Simulation summary

1. TlPb2BiTeSe3 (Pmmm): r²SCAN+rVV10 net moment 0.00 μB per atom
2. W2Au3P5 (R-3m): r²SCAN+rVV10 net moment 0.00 μB per atom
3. AgTaSb2S6 (No. 2): r²SCAN+rVV10 net moment 0.00 μB per atom
4. GeW2O7 (No. 2): r2SCAN net moment 0.00 μB per atom